First-principles data

r2SCAN run on PaOCl2 [Pbam, orthorhombic] finished: total magnetic moment per atom = 0.00 μB per atom
r2SCAN run on Ru5CoTa6 [C2/m, monoclinic] finished: total magnetic moment per atom = 0.00 μB per atom
r2SCAN run on FeMnSc2Ge2C [Cm, monoclinic] finished: total magnetic moment per atom = 0.00 μB per atom
r2SCAN run on RhLaCa2O6 [P21/c, monoclinic] finished: total magnetic moment per atom = 0.20 μB per atom
r2SCAN run on V2MoCr [R-3m] finished: total magnetic moment per atom = 0.00 μB per atom
r2SCAN+U run on Tl2Cu3PdF12 [C2] finished: total magnetic moment per atom = 0.00 μB per atom
r2SCAN run on UFeGeN [P4/nmm] finished: total magnetic moment per atom = 0.99 μB per atom
r2SCAN run on FeVB3 [Cmcm, orthorhombic] finished: total magnetic moment per atom = 0.00 μB per atom